- a single W adatom on one layer of pseudomorphic W on Mo(110): transition-state theory on r2SCAN+rVV10 (remark: not checked against measurements; the added element's arrangement is assumed) Γ_hop per path in the easiest direction at 25 °C 0.00030 s⁻¹, Γ_hop per path in the easiest direction at 100 °C 0.44 s⁻¹, Γ_hop per path in the easiest direction at 250 °C 1800 s⁻¹, Γ_hop per path in the easiest direction at 400 °C 170000 s⁻¹
- a single Mo adatom on Cu(111) with Pb in a quarter of its top layer: transition-state theory on RPBE with r2SCAN+rVV10's prefactor (remark: not checked against measurements; the adatom is metastable, as it's lower once it enters or rearranges the surface; functionals disagree on its spin; the added element's arrangement is assumed) Γ_hop per path in the easiest direction at 25 °C 3500 s⁻¹, Γ_hop per path in the easiest direction at 100 °C 200000 s⁻¹, Γ_hop per path in the easiest direction at 250 °C 2e+07 s⁻¹, Γ_hop per path in the easiest direction at 400 °C 2.6e+08 s⁻¹
- a single Cu adatom on Ru(0001) with In in a quarter of its top layer: transition-state theory on PBEsol (remark: not checked against measurements; the added element's arrangement is assumed) Γ_hop per path in the easiest direction at 25 °C 44 s⁻¹, Γ_hop per path in the easiest direction at 100 °C 6200 s⁻¹, Γ_hop per path in the easiest direction at 250 °C 1.8e+06 s⁻¹, Γ_hop per path in the easiest direction at 400 °C 4.1e+07 s⁻¹
- a single W adatom on TiN(111), with a full layer of O in the places of the next N: transition-state theory on RPBE with r2SCAN+rVV10's prefactor (remark: the same calculation in r2SCAN+rVV10 missed its lab check on barriers; an idealized termination) Γ_hop per path in the easiest direction at 25 °C 9.8e-10 s⁻¹, Γ_hop per path in the easiest direction at 100 °C 2.3e-05 s⁻¹, Γ_hop per path in the easiest direction at 250 °C 2.1 s⁻¹, Γ_hop per path in the easiest direction at 400 °C 1200 s⁻¹